{"compound": "Ni1 Se2 Y3", "space_group": "Immm, no. 71", "method": "r2SCAN", "formation enthalpy [eV per atom]": -1.44}
{"compound": "Mo1 Nb1 W2", "space_group": "Immm, no. 71", "method": "r2SCAN", "Im ε_inter at ħω = 3 eV": 22, "Im ε_inter at ħω = 5 eV": 24}
{"compound": "Hg1 Na2 Se4 Zr1", "space_group": "P2/m, no. 10", "method": "r2SCAN+rVV10", "effective hole mass parallel to b [m_e]": 0.23, "hole effective mass along a [m_e]": 0.72, "hole effective mass mh* normal to the (001) plane [m_e]": 22}
{"compound": "Pt2 S3 Tl1", "space_group": "R-3m, no. 166", "method": "r2SCAN+rVV10", "Tl 6s electron count per atom (filled states)": 1.9, "DOS-weighted average of E − E_VBM over occupied Tl 6s states [eV]": -4.57, "Tl 6p electron count per atom (filled states)": 1.0, "Pt 5d electron count per atom (filled states)": 8.5, "DOS-weighted average of E − E_VBM over occupied Pt 5d states [eV]": -3.11, "S 3p electron count per atom (filled states)": 4.4}
{"compound": "Ba1 Ge1 Mg4 Si2", "space_group": "P4/mmm, no. 123", "method": "r2SCAN", "dNN(Si–Si) [Å]": 2.45, "nearest-neighbour bond length d(Mg–Si) [Å]": 2.75, "nearest-neighbour bond length d(Mg–Ge) [Å]": 2.80, "nearest-neighbour bond length d(Ba–Si) [Å]": 3.49}
{"compound": "Ni2VSn", "space_group": "C2/m", "system": "119Sn Mössbauer spectrum", "method": "r2SCAN", "mean IS (vs. CaSnO3 or SnO2) [mm/s]": 1.18}
{"compound": "C10H17NO5S", "space_group": "P-1, no. 2", "method": "r2SCAN+rVV10 shifted to the HSE06 gap", "refractive index in the long-wavelength limit": 1.59, "high-frequency relative permittivity": 2.54, "refractive index at 589 nm": 1.61, "static electronic birefringence": 0.046, "optical anisotropy Δn (589 nm)": 0.048, "Vd": 70}
{"compound": "Ba1 Pd1 Sb2", "space_group": "Cmcm, no. 63", "system": "antimony-121 Mössbauer spectra", "method": "r2SCAN+rVV10", "average Mössbauer isomer shift (IS) referenced to InSb [mm/s]": -0.54}
{"compound": "Am1 Ba1 Fe2 O5", "space_group": "P4/mmm, no. 123", "method": "r2SCAN+U", "maximum sphere-projected spin moment [μ_B]": 5.52}
{"compound": "Ba2 Ga6 Ir1 Rh1", "space_group": "C2/m, no. 12", "method": "r2SCAN", "Ga 4s electron count per atom (filled states)": 1.2, "gallium 4s band centre (filled states only, Fermi level at zero) [eV]": -6.60, "Ga 4p electron count per atom (filled states)": 2.2, "gallium 4p band centre (filled states only, Fermi level at zero) [eV]": -3.23}
{"compound": "La5 Si1 Sn2", "space_group": "Pbam, no. 55", "method": "r2SCAN", "bulk modulus B [GPa]": 48}
{"compound": "F1 Mn3 O5", "space_group": "C2/m, no. 12", "method": "r2SCAN+U", "formation enthalpy [eV per atom]": -1.98}
{"compound": "C2 Pd1 Rb2", "space_group": "P-3m1, no. 164", "method": "r2SCAN", "energy spacing of the two uppermost valence bands [eV]": 0.00}
{"compound": "LaSc2Au3", "space_group": "P4/mmm", "method": "r2SCAN", "formation enthalpy [eV per atom]": -0.84}
{"compound": "C20H18CdN2O10", "space_group": "P-1, no. 2", "method": "r2SCAN+rVV10 shifted to the HSE06 gap", "lowest photon energy with direct absorption coefficient α_dir ≥ 1 μm⁻¹ [eV]": 3.62, "computed onset–gap separation (E_onset − E_gap) [eV]": 0.54, "lowest photon energy with direct absorption coefficient α_dir ≥ 10 μm⁻¹ [eV]": 4.57, "α_dir(589 nm) [per μm]": 0.00, "ideal solar cell efficiency η (thickness L = 0.5 μm, direct absorption) [%]": 1.3}
{"compound": "Au6 Ba2 Ge1", "space_group": "P-3m1, no. 164", "method": "r2SCAN", "formation enthalpy [eV per atom]": -0.51}
{"compound": "Ga3 Ni4 Ti2", "space_group": "C2/m, no. 12", "method": "r2SCAN", "Im ε_inter at ħω = 3 eV": 21, "Im ε_inter at ħω = 5 eV": 8.2}
{"compound": "Sr2Pd3ZnSn4", "space_group": "P-4m2", "method": "r2SCAN", "nearest-neighbour bond length d(Pd–Sn) [Å]": 2.67, "nearest-neighbour bond length d(Zn–Sn) [Å]": 2.71, "nearest-neighbour bond length d(Sr–Sn) [Å]": 3.49}
{"compound": "Br6 Cs1 La1 Mg1", "space_group": "P-31c, no. 163", "method": "HSE06", "computed Eg^dir [eV]": 5.54, "computed electronic band gap Eg with SOC included [eV]": 5.38, "computed minimum vertical band gap in the presence of SOC [eV]": 5.38}
{"compound": "Pt3 Sc4", "space_group": "R-3m, no. 166", "method": "r2SCAN", "Im ε_inter at ħω = 3 eV": 5.5, "Im ε_inter at ħω = 5 eV": 14}
{"compound": "Cl4 In1", "space_group": "C2/m, no. 12", "method": "r2SCAN+rVV10", "mh* (DOS) [m_e]": 15, "effective DOS Nv (T = 300 K) [cm^-3]": 1.5e+21, "energy spacing of the two uppermost valence bands [eV]": 0.01}
{"compound": "Cr1 P1 S1 Se3", "space_group": "C2/m, no. 12", "method": "r2SCAN+rVV10", "electron effective mass along b [m_e]": 0.41, "electron eff. mass (4° off the (100) normal) [m_e]": 0.50, "effective electron mass at 4° to the c direction [m_e]": 3.4}
{"compound": "Ca2MnAlO6", "space_group": "P21/c", "method": "r2SCAN+U", "average net Bader charge per Ca atom [e]": 1.62, "average net Bader charge per Mn atom [e]": 2.04, "average net Bader charge per Al atom [e]": 2.60, "average net Bader charge per O atom [e]": -1.31}
{"compound": "Au1 F6 Hf1", "space_group": "I4/mmm, no. 139", "method": "r2SCAN", "hull distance [meV/atom]": 157, "E_coh per atom [eV per atom]": 4.66, "density ρ [g/cm³]": 5.24, "spin-orbit-corrected formation energy per atom [eV per atom]": -2.780}